First-principles data

formula	space group	method	remark	ω_max(Γ) [cm-1]
tetragonal Cs3Ag2Cl	P4/mmm, No. 123	rev-vdW-DF2	without LO-TO splitting	113